We ran r2SCAN+rVV10 on layered hexagonal (held flat) GaN with Be on 16.7% of the cation sites and Si on 16.7% of the cation sites (stress-free, one quasi-random Ga32Be8Si8N48 cell) and found that its effective coordination number of Ga is 3.5, its mean bond length of Ga is 1.921 Å, its effective coordination number of Be is 2.9, its mean bond length of Be is 1.715 Å, its effective coordination number of Si is 3.6 and its mean bond length of Si is 1.767 Å.